Calculations on GaTaO4 in Cmmm with PBEsol yield a m_e* of 0.60 m₀.